First-principles data

## Ir [Fm-3m], H trapped at a vacancy, H next to 3 Ir
PBEsol on rescaled r²SCAN geometries results
binding energy of interstitial hydrogen to the vacancy excluding ZPE (positive for attraction): 0.95 eV
H–vacancy binding energy (relative to interstitial H, positive for attraction, with r2SCAN ZPE correction): 0.86 eV